Simulation summary

According to DFT-r2SCAN, Cl_O in a-InGaZnO4 (remark: a learned potential made the glass; not checked against measurements) has a site-to-site standard deviation of the oxygen vacancy filling energy (from ½Cl2, charge 0 → +1, EF at the conduction band minimum) of 0.63 eV.